Calculated properties

1. ZrHfO4 [Pc, No. 7], H interstitial, polar o-phase, (001) planes stacked Hf/Zr/Hf/Zr, q = 0, spin state S = 1/2, local symmetry ~C1: DD-PBE0 on HSE06 geometries (remark: this charge is never the stable one) total spin population on the H atoms 0.21 electrons, total spin population on the Hf atoms 0.09 electrons, total spin population on the O atoms 0.27 electrons, total spin population on the Zr atoms 0.43 electrons
2. monoclinic HfO2 [P21/c], interstitial H next to interstitial H, charge -1, spin 1/2, about Ci symmetry: PBEsol on HSE06 geometries (remark: this charge is never the stable one) total spin population on the H atoms 0.36 electrons, total spin population on the Hf atoms 0.40 electrons, total spin population on the O atoms 0.24 electrons